Formula  Space group  System  Functional  Remark  Result
alpha-quartz SiO₂  P3₂21, trigonal  complex formed by a fluorine-on-oxygen substitution and a vacant oxygen site, total magnetic moment 1 μB for q = +2 and 0 μB for q = +1, metastable configuration at q = +2  HSE06  one charge is never the lowest (negative U); the pair isn't bound at some charges; such energies were too low in their lab check  vertical emission energy if radiative (electron capture at charge +2) 5.05 eV; vertical photoionization energy (hole release from charge +2) 2.77 eV
polar-oriented GaN with SiO₂ overlayers  -  N atom (bonded to 4 Ga at 1.89 to 2.01 Å; 2.8 Å from the defect's centre; 1.4 Å into the GaN from the interface at the Ga face (0001) of GaN) at an O vacancy with added F (charge 0; spin moment 1 μB; 1.0 Å into the amorphous SiO2 from the interface at the Ga face (0001) of GaN) in a stack  HSE06 ΔSCF  atoms' shifts narrowly missed their lab check; one small model of the interface; the mean of any spin-split line  core-level N 1s binding-energy shift (relative to the same atom without the defect) 0.17 eV
initially bare Au(111), after adsorbing 3.4 Cl per nm²  -  reaction Cl(g) → Cl(surface), 0.87 nm² cell  rev-vdW-DF2//r2SCAN+rVV10  r2SCAN+rVV10 missed its lab check  mean reaction energy (from zero up to this coverage) -2.44 eV
TaAs (tantalum arsenide)  I4₁md, tetragonal  freestanding (001) thin film (t = 0.59 nm), non-symmetric slab, 4 layers of atoms, tantalum-terminated upper face decorated with ordered hydrogen adatoms at an areal density of 8.4 nm⁻²  PBEsol on rescaled r2SCAN geometries  functionals differ widely on its moments  largest atomic magnetic moment 0.06 μB; lowest atomic magnetic moment (negative if opposed to the largest) 0.00 μB; net sum of the atomic magnetic moments (per 5-atom cell) 0.08 μB
initially bare hexagonal La2O3(0001), after adsorbing 7.5 HF per nm²  -  removal of one surface atom as LaF3(g), 1.20 nm² cell  r2SCAN+rVV10  not checked against measurements; a rebuilt layer, which a real surface needn't reach; an upper bound  removal energy (at the easiest site found, with any ligands taken from the surface) 8.53 eV
diffusion of the Si self-interstitial along the coincidence interface of C54 TiSi2(001) with N-terminated wurtzite AlN(000-1)  -  lattice-matched with 4:9 surface cells at a relative rotation of 0.1°, AlN lattice strained 2.5% and 1.9%, lattice parameters ordered a < b < c  PBEsol  the same calculation in r2SCAN missed its lab check; an idealized interface  segregation energy from the same defect in bulk TiSi2 (negative if bound) -2.89 eV
amorphous oxide with a metal composition of In:Ga:Zn = 2:1:2  -  Zn atom (neighbours O at 1.93, 1.96 and 2.05 Å; H at 1.64 Å; nearest metal In at 2.91 Å; 1.64 Å from the defect) at an O vacancy holding two H (charge 0; as two H on metals; the missing O was bonded to 3 In and 1 Zn; nearest metals In at 2.0 Å, Zn at 2.1 Å, In at 2.2 Å, In at 2.3 Å and Zn at 3.6 Å)  r²SCAN  such values missed their lab check; a learned potential made the glass  quadrupole coupling C_Q of ⁶⁷Zn 23.4 MHz; field-gradient asymmetry η 0.09
otherwise clean Ge(001)-2×1  -  reaction SiH2Cl* → SiHCl* + H* (decomposition of an adsorbed fragment; the group's H moves to a surface Ge atom that is three or more bonds from its site, and its Si atom bonds to a surface Ge atom that is two bonds from its site) at the two atoms of one dimer (Ge-SiH2Cl and Ge-Cl), 2.56 nm² cell  r2SCAN+rVV10  this method missed its lab check on barriers; a higher saddle may lie on the way; a state with two lone dangling bonds may have a lower, spin-polarized form; other bonds change too; the reference surface relaxed to a lower form  activation barrier 1.32 eV; reverse barrier 1.01 eV
NH₂ adsorbed on Ir(211) precovered with hexafluoroacetylacetonate at 1.6 per nm²  -  1.82 nm² cell, hfac: hexafluoroacetylacetonate  r2SCAN+rVV10//rev-vdW-DF2  the same calculation in rev-vdW-DF2 missed its lab check on clean surfaces  formation energy (against NH3(g) and H2(g)) -1.48 eV
gallium zinc oxide (amorphous, 1 Ga per 1 Zn)  -  O atom (bonded to 3 Ga; 3.91 Å from the defect) at an O vacancy (charge +2; the missing O was bonded to 1 Ga and 3 Zn; nearest metals Ga at 2.2 Å, Zn at 2.7 Å, Zn at 2.8 Å, Zn at 2.8 Å and Zn at 3.1 Å)  HSE06 on r2SCAN geometries  such values missed their lab check; a learned potential made the glass; includes a lasting rearrangement of the glass  quadrupole coupling C_Q of ¹⁷O 5.34 MHz
m-HfO₂  -  complex formed by a magnesium-on-hafnium substitution and an yttrium-on-hafnium substitution, charge 0, spin 1/2, about C1 symmetry, nucleus: Hf with 7 O at 2.09 to 2.26 Å, 3.1 Å from the atom with the most spin  DD-PBE0 on HSE06 geometries  the isotropic part lacks core polarization  isotropic ¹⁷⁷Hf hyperfine coupling a -6.88 MHz; axial ¹⁷⁷Hf hyperfine coupling b (A∥ = a + 2b) 0.32 MHz
Co(iPr-dad)2 adsorbed on Co/Si-terminated CoSi(100) precovered with 3.8 I per nm²  -  1.56 nm² cell, iPr-dad: 1,4-diisopropyl-1,4-diazabutadiene  RPBE//rev-vdW-DF2  the same calculation in rev-vdW-DF2 missed its lab check on clean surfaces; the search may have missed a lower arrangement of the layer  adsorption energy (negative if bound) 0.68 eV